Computed values

Compound & Symmetry & System & Functional & Remark & Result & experiment \\
\hline
rutile VO₂ & No. 136 & (001) facet, t_film = 4.3 Å & DFT (PBE) & - & surface energy per unit area 1.42 J m⁻² & - \\
cadmium sulfide CdS & - & (112̄0) thin film, thickness ≈ 8 Å & BLYP & - & ionization potential 5.75 eV & - \\
ZrNCl & - & I atom occupying a Cl lattice site (I_Cl) in a sheet, 1-in-8 replacement & MACE-MPA-0 (machine-learned potential) & - & substitution energy 1.14 eV & - \\
monoclinic titanium vanadium silicide TiVSi₄ & No. 13 & (001) facet, t_film = 8.1 Å & PET-OMat-S (machine-learned potential) & - & surface energy per unit area 2.32 J m⁻² & - \\
rutile TiO₂ & - & (001) facet, t_film = 5.9 Å & HSEsol & - & calculated E_g (direct) 4.210 eV & bulk TiO2 (rutile, P42/mnm): smallest direct gap 3.2 eV \\
B2 ZnLa & - & (110) facet, t_film = 13.3 Å & PW91 & - & mean density of states in a window of roughly ±0.2 eV centred on E_F 1.029 states/eV per atom & - \\
triclinic SnGeSi₄ & No. 2 & - & DFT (PBEsol) & - & mass density 3.736 g/cm^3; average nearest-neighbour interatomic distance 2.392 angstrom; length of lattice vector a 6.904 angstrom; b-axis length 6.910 angstrom; cell parameter along the c axis 6.920 angstrom; average distance between Ge and its 4 nearest neighbours 2.457 angstrom & - \\
α-Ga₂O₃ & No. 167 & (0001) facet, t_film = 13.4 Å & DFT (PBE) & doubtful: it includes the strain energy of another functional's geometry & surface energy per unit area 1.01 J m⁻² & - \\
cubic Cd & No. 225 & (111) facet, t_film = 12.6 Å & PW91 & - & work function 4.08 eV & Cd (P63/mmc): work function 4.04 eV (mean of literature values) \\
cubic intermetallic Li₇Mg & No. 229 & - & PET-MAD-S 1.6 (machine-learned potential) & - & V/N 21.1 Å3/atom & - \\
tetragonal manganese zinc sulfide MnZnS₂ & No. 123 & - & PET-OMat-S (machine-learned potential) & - & lowest optical phonon frequency at Γ (imaginary shown as negative) 48.41 1/cm & - \\
β-Si₃N₄ & - & Al atom occupying a Si lattice site (Al_Si), 1-in-12 replacement & mBJ & doubtful & total spin magnetic moment of the cell 0.983 Bohr magnetons & - \\